Simulation summary

LuGa₂AlS₆ (R3, rhombohedral) by optB88-vdW => mean electron effective mass 0.18 electron masses
Mg₂PBr (P6̄m2, hexagonal), shear strain of +3% between the [11̄00] and [112̄0] directions by DFT (PBE) => mean electron effective mass 0.30 electron masses